crystal & symmetry & system & method & remark & result \\
\hline
CoSi & P213 & free-standing 0.44 nm thick (100) film, 8 atomic layers, both faces Co/Si-terminated and cut 0.87 Å above the next Co/Si layer, 300 K, current along the more conductive in-plane <100> axis & PBEsol + non-self-consistent spin-orbit coupling on rescaled r2SCAN geometries & not checked against measurements; the relaxation wasn't fully converged; functionals differ widely on its moments & width-normalised ballistic conductance for a chemical potential shift of -0.2 eV 2.35 G₀/nm; width-normalised ballistic conductance for a chemical potential shift of -0.1 eV 1.76 G₀/nm; width-normalised ballistic conductance for a chemical potential shift of +0.1 eV 2.09 G₀/nm; width-normalised ballistic conductance for a chemical potential shift of +0.2 eV 2.72 G₀/nm \\
AlNi & Pm$\bar{3}$m, #221 & free-standing (110) slab, 1.21 nm thick,, 6 atomic layers thick, top surface covered by an ordered nitrogen overlayer at 8.6 atoms nm⁻², T = 300 K, current ∥ [001] & PBEsol on rescaled r2SCAN geometries & not checked against measurements & width-normalised ballistic conductance for a chemical potential shift of -0.2 eV 12.6 G₀/nm; width-normalised ballistic conductance for a chemical potential shift of -0.1 eV 12.8 G₀/nm; width-normalised ballistic conductance for a chemical potential shift of +0.1 eV 11.8 G₀/nm; width-normalised ballistic conductance for a chemical potential shift of +0.2 eV 11.4 G₀/nm \\
CoSi$_2$ & Fm$\bar{3}$m, #225 & free-standing (100) slab, 3.1 nm thick,, 23 atomic layers thick, Si-terminated top and bottom, current in the [011] direction at 300 K & RPBE on rescaled r2SCAN geometries & not checked against measurements & width-normalised ballistic conductance for a chemical potential shift of -0.2 eV 35.2 G₀/nm; width-normalised ballistic conductance for a chemical potential shift of -0.1 eV 32.7 G₀/nm; width-normalised ballistic conductance for a chemical potential shift of +0.1 eV 29.3 G₀/nm; width-normalised ballistic conductance for a chemical potential shift of +0.2 eV 26.3 G₀/nm \\
Mo & Im$\bar{3}$m, #229 & free-standing (110) slab, 1.12 nm thick,, 5 atomic layers thick, top surface covered by an ordered chlorine overlayer at 7.1 atoms nm⁻², T = 300 K, current ∥ [1$\bar{1}$$\bar{1}$] & PBEsol on rescaled r2SCAN geometries & not checked against measurements; the adsorbed atoms are so close that they probably repel and overlap & ballistic conductance normalised to width 14.8 G₀/nm; area-normalized ballistic conductance 1.04 ×10¹⁵ S/m²; per-area ballistic conductance ratio (G/A)/(G/A)_bulk 0.804; conductivity ratio σ/σ$_{bulk}$ assuming equal, constant relaxation times 0.545; ballistic conductance normalized to the clean-film value in the same crystallographic direction 0.730 \\
Al$_2$Cu & I4/mcm, #140 & free-standing (110) slab, 2.26 nm thick,, [1$\bar{1}$$\bar{1}$] transport at 300 K, 21-atomic-layer slab with two Al-terminated surfaces, each cleaved 1.35 Å above the underlying Al layer & PBEsol on rescaled r2SCAN geometries & not checked against measurements & width-normalised ballistic conductance for a chemical potential shift of -0.2 eV 22.5 G₀/nm; width-normalised ballistic conductance for a chemical potential shift of -0.1 eV 22.8 G₀/nm; width-normalised ballistic conductance for a chemical potential shift of +0.1 eV 22.7 G₀/nm; width-normalised ballistic conductance for a chemical potential shift of +0.2 eV 21.7 G₀/nm \\
ScAl$_3$ & Pm$\bar{3}$m, #221 & free-standing (111) slab, 1.18 nm thick,, 5 atomic layers thick, top surface covered by an ordered oxygen overlayer at 3.5 atoms nm⁻², T = 300 K, current ∥ [1$\bar{2}$1] & RPBE on rescaled r2SCAN geometries & not checked against measurements & width-normalised ballistic conductance for a chemical potential shift of -0.2 eV 5.96 G₀/nm; width-normalised ballistic conductance for a chemical potential shift of -0.1 eV 5.36 G₀/nm; width-normalised ballistic conductance for a chemical potential shift of +0.1 eV 5.17 G₀/nm; width-normalised ballistic conductance for a chemical potential shift of +0.2 eV 5.20 G₀/nm \\
AlTi & P4/mmm, #123 & free-standing (111) slab, 0.23 nm thick,, orientations relative to the four-atom cell axes, thickness of 1 atomic plane, conduction along [1$\bar{1}$0] at 300 K & r²SCAN & not checked against measurements; magnetic here, unlike the bulk, perhaps spuriously & ballistic conductance normalised to width 3.56 G₀/nm; area-normalized ballistic conductance 1.19 ×10¹⁵ S/m²; per-area ballistic conductance ratio (G/A)/(G/A)_bulk 1.42; conductivity ratio σ/σ$_{bulk}$ assuming equal, constant relaxation times 1.77; ratio of majority-spin to total ballistic conductance 56 % \\
Ir & Fm-3m & free-standing 1.11 nm thick (111) film, 5 atomic layers, 300 K, current along [10-1] & PBEsol + non-self-consistent spin-orbit coupling on rescaled r2SCAN geometries & not checked against measurements & ballistic conductance normalised to width 25.3 G₀/nm; area-normalized ballistic conductance 1.77 ×10¹⁵ S/m²; per-area ballistic conductance ratio (G/A)/(G/A)_bulk 0.914; conductivity ratio σ/σ$_{bulk}$ assuming equal, constant relaxation times 0.679 \\
MoP & P$\bar{6}$m2, #187 & free-standing (0001) slab, 0.48 nm thick,, 3 atomic layers thick, Mo-terminated top and bottom, current in the [11$\bar{2}$0] direction at 300 K & PBEsol on rescaled r2SCAN geometries & not checked against measurements & width-normalised ballistic conductance for a chemical potential shift of -0.2 eV 8.71 G₀/nm; width-normalised ballistic conductance for a chemical potential shift of -0.1 eV 7.80 G₀/nm; width-normalised ballistic conductance for a chemical potential shift of +0.1 eV 8.01 G₀/nm; width-normalised ballistic conductance for a chemical potential shift of +0.2 eV 8.52 G₀/nm \\
RuAl & Pm-3m & free-standing 1.48 nm thick (110) film, 7 atomic layers, 300 K, current along [1-10] & PBEsol on rescaled r2SCAN geometries & not checked against measurements; functionals differ widely on its moments & ballistic conductance normalised to width 17.2 G₀/nm; area-normalized ballistic conductance 0.903 ×10¹⁵ S/m²; per-area ballistic conductance ratio (G/A)/(G/A)_bulk 0.659; conductivity ratio σ/σ$_{bulk}$ assuming equal, constant relaxation times 0.534 \\
ZrN & Fm$\bar{3}$m, #225 & free-standing (110) slab, 0.65 nm thick,, at 300 K, for charge transport in the [001] direction in a slab of 4 atomic planes & PBEsol + non-self-consistent spin-orbit coupling on rescaled r2SCAN geometries & not checked against measurements; functionals differ widely on its moments & width-normalised ballistic conductance for a chemical potential shift of -0.2 eV 5.47 G₀/nm; width-normalised ballistic conductance for a chemical potential shift of -0.1 eV 4.95 G₀/nm; width-normalised ballistic conductance for a chemical potential shift of +0.1 eV 4.64 G₀/nm; width-normalised ballistic conductance for a chemical potential shift of +0.2 eV 5.82 G₀/nm \\
Al & Fm$\bar{3}$m, #225 & free-standing (111) slab, 0.69 nm thick,, 3 atomic layers thick, top surface covered by an ordered hydrogen overlayer at 7.3 atoms nm⁻², T = 300 K, current ∥ [1$\bar{2}$1] & r²SCAN & not checked against measurements; the adsorbed layer is unstable against desorbing as molecules & width-normalised ballistic conductance for a chemical potential shift of -0.2 eV 7.59 G₀/nm; width-normalised ballistic conductance for a chemical potential shift of -0.1 eV 8.30 G₀/nm; width-normalised ballistic conductance for a chemical potential shift of +0.1 eV 7.51 G₀/nm; width-normalised ballistic conductance for a chemical potential shift of +0.2 eV 8.04 G₀/nm \\